Simulation summary

Formula	Symmetry	Functional	Result
KCuMnCl6	C2	r2SCAN+U+rVV10	Cu NQCC (absolute value) 81.6 MHz; highest pure quadrupole resonance frequency of copper 40.8 MHz; EFG V_zz (Mn) -1.88 ×10²¹ V/m²; electric field gradient asymmetry η at the manganese nucleus 0.24; Mn NQCC (absolute value) 15.0 MHz; highest pure quadrupole resonance frequency of manganese 4.45 MHz
YHfNi2As2	P63/mmc	r2SCAN	As NQCC (absolute value) 10.7 MHz; highest pure quadrupole resonance frequency of arsenic 5.36 MHz
Cs2NpF8	I4/mmm	r2SCAN+U	calculated E_g (direct) 1.47 eV; calculated energy gap including spin-orbit interaction 1.28 eV
LaFe4Si	Cmmm	r2SCAN	logarithmic volume derivative of the magnetic moment 0.76; hydrostatic bulk modulus 108 GPa
ScZrCu	Fmmm	r2SCAN	G 39.3 GPa; Young's modulus E 103 GPa; Poisson's ratio (μ) 0.32; calculated density 5.78 g/cc; hydrostatic bulk modulus 93.1 GPa; elastic anisotropy index Aᵁ 0.32
Hf4FeNi	I422	r2SCAN	density of electronic states at ε_F 0.96 per eV per atom
YAg4In	F-43m	r2SCAN	number of electrons in occupied 5p states per In atom 2.8; In 5p-band center vs. E_F (occupied states) -2.28 eV
Ba2CuAl7	P-4m2	r2SCAN	ħω_p (intraband, unscreened) 3.68 eV; lowest of the three principal unscreened plasma energies 2.65 eV; ħω of the lowest plasmon 11.80 eV; solar absorptance α_s (opaque) 41 %; visible light transmittance of a 10 nm film 18 %; hyperbolic window width 0.00 eV
InMo4O6	P4/mbm	r2SCAN+U	formation energy per atom -1.5 eV per atom
Mg3Pt2In	Fd-3m	r2SCAN	Bader volume averaged over Mg sites 7.0 Å3; Bader volume averaged over Pt sites 37.3 Å3; Bader volume averaged over In sites 17.8 Å3
Pd3Ag3Au2	Pmmm	r2SCAN	cell volume per atom 16 A^3/atom
Ca2Si3	Cmcm	r2SCAN	ħω_p (intraband, unscreened) 3.62 eV; lowest of the three principal unscreened plasma energies 2.03 eV; ħω of the lowest plasmon 13.97 eV; localized surface plasmon resonance quality factor −ε_1/ε_2 at 633 nm 0.28; solar absorptance α_s (opaque) 49 %; visible light transmittance of a 10 nm film 62 %